Computed values

formula; space group; case; method; result
TbTiVN4; Pna21; -; r2SCAN+rVV10; atomic volume 13.0 Å³/atom
spinel CdCr2S4; Fd-3m; (111) surface; r²SCAN; surface energy per unit area 1.03 J m-2
Ta3CoB4; P-6m2; -; r²SCAN; magnetic moment per atom 0.00 μ_B/atom
cubic FrK2As; No. 225; -; GGA-PBEsol; incompressibility 15 GPa